First-principles data

1. Zr3Ti5N8 (R-3m), O substituting for N (site 1 of 4), 4.17% O: DFT (LDA) density of states N(E) averaged over approximately EF ± 0.4 eV 0.391 states/eV per atom
2. Bi3GaS3Te2Se (Pm): r2SCAN+rVV10 E_form -0.4 eV/atom
3. NbCo3Al2 (P4/mmm), (110) surface, 7.8 Å film: DFT-PBEsol electron work function 4.6 eV
4. β-As2Te3 (R-3m), sheet, 3 layers: DFT (LDA) (remark: doubtful: the gap is so narrow that the bands may be inverted) CBM effective mass 0.05 m_0
5. (10-11) Ni6MgGe6 surface (P6/mmm, no. 191), 11.4 Å thick: r2SCAN+rVV10 density of states N(E) averaged over approximately EF ± 0.2 eV 0.458 states/eV per atom
6. La3Pt2NiIn3 (P-62m), (10-10) surface, 13.1 Å film: HISS calculated band-gap energy 0.0 eV
7. TiAl3-type Pd3Ta, Ir_Ta, 1/9 substitution: DFT-r2SCAN density of states N(E) averaged over approximately EF ± 0.4 eV 0.434 states/eV per atom
8. LaPt (Fm-3m): DFT-HSE06 calculated band-gap energy 0.0 eV; vs measured: LaPt (Cmcm): band gap 0 eV (a metal, no gap)
9. CaOBr, Cl_Br in a sheet, 1/8 substitution: DFT-HSE06 (remark: doubtful) CBM depth below vacuum 3.3 eV
10. AlGaSb2 (Pmn21, no. 31): PET-OMat-S (machine-learned potential) (remark: without LO-TO splitting) maximum zone-center phonon frequency (no LO-TO splitting) 302 cm⁻¹
11. Sc2As (P-62m, no. 189): MS-PBEl E_form -1.0 eV/atom
12. YVO4 (C2/c), Na substituting for Y, 1 in 4: DFT-r2SCAN largest local magnetic moment (spin contribution) 0.042 Bohr magnetons
13. Y4RuIr (C2/c), neutral Y vacancy (12-fold site), 24-atom cell, from the pure elements: DFT-r2SCAN E_f 2.4 eV
14. TiCu2Ga (Fm-3m), (110) surface, 6.3 Å film: r2SCAN+D3(BJ)-ATM electron work function 4.6 eV
15. FeSr2As2O6 (C2/m, no. 12), V_O[0] (3-fold site), simulation box of 33 atoms: HISS (remark: doubtful) calculated widest DOS gap near the Fermi level EF 2.930 eV
16. W3MoS5Te3 (P3m1), Sc substituting for W (site 1 of 3), 1 in 9: rVV10 (remark: doubtful) total spin moment ms of the cell 0.138 Bohr magnetons, largest local magnetic moment (spin contribution) 0.017 Bohr magnetons
17. Sn5Ag3Ba2 (C222, no. 21): DFT-r2SCAN lattice parameter along the a axis 7.155 Å, cell length b 7.345 Å, unit-cell edge length c 10.98 Å
18. (010) BiOsSe surface (P21/c, no. 14), 16.0 Å thick: DFT-r2SCAN CBM depth below vacuum 4.4 eV
19. Hf2Sn (I4/mcm), (100) surface, 13.6 Å film: DFT-r2SCAN electron work function 3.4 eV
20. Ni3CuScLa (P3m1, no. 156): PET-OMat-S (machine-learned potential) arithmetic mean of the Voigt and Reuss shear moduli 20.41 GPa, polycrystalline Young's modulus (Hill) 56.89 GPa, highest Γ-point phonon frequency of the simulation cell 236.4 cm⁻¹, mixing energy relative to LaScCu4 and LaScNi4 in the P6/mmm structure -3.652 meV atom⁻¹, ν (Hill average) 0.394, aggregate compressional wave velocity VP 4.138 km/s
21. Ta2TiMgO8 (C2, no. 5), V_Ta[0] (8-fold site), pure-element reservoirs, 48-atom supercell: r2SCAN+D3(BJ) (remark: doubtful: it includes the strain energy of another functional's geometry) E_f 17.6 eV
22. SnGe4Si9 (R3m, no. 160), V_Ge[0] (next to 1 Ge and 3 Si), pure-element reservoirs, 42-atom supercell: DFT-r2SCAN E_f 2.8 eV
23. Si5C (P2/m, no. 10): DFT (LDA) density of states N(E) averaged over approximately EF ± 0.4 eV 0.105 states/eV per atom
24. PtHf3S4Te4 (P2/m, no. 10), V_Te[0] (site 2 of 2), pure-element reservoirs, 24-atom supercell: OFR2 (remark: doubtful: it includes the strain energy of another functional's geometry) E_f 2.6 eV
25. SnAg2FCl5 (I4mm, no. 107): DFT-HSE06 calculated band-gap energy 2.3 eV
26. MoP (P3m1, no. 156), Nb_Mo, 1/18 substitution: DFT-r2SCAN lattice parameter along the a axis 3.239 Å, unit-cell edge length c 3.191 Å, doped-site bond distance d_avg, averaged over the 6 nearest neighbours 2.483 Å, atomic volume change ΔΩ/Ω0 0.556 %
27. Cs4Ca2Cl4IBr3 (Amm2): PET-OMAD-S (machine-learned potential) bulk elastic modulus 17 GPa
28. V3Zr3HfN7 (R3m, no. 160), Sn_V (site 1 of 3), with 16.7% tin: DFT-r2SCAN (remark: doubtful: a label or description may not fit the structure that was computed) doped-site bond distance d_avg, averaged over the 6 nearest neighbours 2.996 Å
29. Al5PSb4 (I-4, no. 82), V_Sb[0], pure-element reservoirs, 40-atom supercell: DFT-HSE06 (remark: doubtful: it includes the strain energy of another functional's geometry) E_f 3.9 eV
30. IrFeB (Fdd2, no. 43): r2SCAN+rVV10 density of states N(E) averaged over approximately EF ± 0.4 eV 0.475 states/eV per atom, spin polarization near the Fermi level -53.75 %, largest local magnetic moment (spin contribution) 2.976 Bohr magnetons
31. (100) Mg2BaGe2 surface (I4/mmm, no. 139), 9.2 Å thick: r2SCAN+SOC (remark: doubtful) density of states N(E) averaged over approximately EF ± 0.2 eV 0.263 states/eV per atom
32. GaZnNi4Hf2, film, in (10-10) orientation,, approx. thickness 10 Å, Co instead of the outermost Ni: DFT-HSE06 net spin moment 0.2 μ_B/atom